| compound | case | theory | remark | ¹⁷O quadrupole coupling constant (C_Q) [MHz] |
|---|---|---|---|---|
| InGaZnO4 with an amorphous structure | O atom (bonded to 3 In and 1 Zn; 3.51 Å from the defect) at an O vacancy (charge 0; the missing O was bonded to 2 In and 1 Zn; nearest metals In at 1.8 Å, In at 1.8 Å, Zn at 2.9 Å, Zn at 3.4 Å and Ga at 3.6 Å) | LAK on r2SCAN geometries | such values missed their lab check; a learned potential made the glass | 0.95 |